First-principles data

| crystal | space group | case | functional | result |
|---|---|---|---|---|
| HfPt5 | Cmmm | - | r²SCAN | ΔHf -0.8 eV atom⁻¹ |
| TiMnTe4 | P-3m1 | at 2 GPa | HISS | calculated band-gap energy 0.0 eV |
| K2LiAs | R3m | - | HSEsol | calculated band-gap energy 0.9 eV |
| Na3Sc2AlSb3H3 | R3 | - | MS1 | ΔHf -0.4 eV atom⁻¹ |